CuP$_2$O$_6$ (C2/c) by r²SCAN → mean Bader basin volume (Cu) 9.4 Å³, mean Bader basin volume (P) 2.9 Å³, mean Bader basin volume (O) 15.2 Å³